Simulation summary

r2SCAN meta-GGA run on Cd3 Te4 Zn1 in C2/m finished: lattice constant a = 14.15 Å, lattice constant b = 4.284 Å, lattice constant c = 7.447 Å, density = 6.852 g/cm³, mean distance to the nearest neighbour = 2.821 Å, β of the conventional cell = 101.4 °
r2SCAN meta-GGA run on Sc4IrCu3 in P4/mmm finished: lattice constant a = 3.208 Å, lattice constant c = 13.09 Å, density = 6.935 g/cm³, mean distance to the nearest neighbour = 2.790 Å